Computed values

| compound | space group | system | functional | result |
|---|---|---|---|---|
| RbAg3Te2 | P-1 | non-spin-polarized | r²SCAN | calculated density 6.33 g/cm^3; cohesion energy 2.79 eV/atom |
| LaMg4Ni2 | I4/mmm | - | r²SCAN | calculated density 4.35 g/cm^3; E_hull (compound itself excluded from the hull) 290 meV atom⁻¹; cohesion energy 2.75 eV/atom; total density of states (TDOS) at EF 0.76 per eV per atom |